- α-cristobalite SiO2(101) with 4.9 single silanols per nm², reaction O-H* + MgCp2 → O-Mg(C5H5)* + CpH (first ligand exchange), 1.63 nm² cell: RPBE//r2SCAN+rVV10 (remark: r2SCAN+rVV10 missed its lab check on barriers) activation barrier (largest rise from a minimum to a saddle) 0.39 eV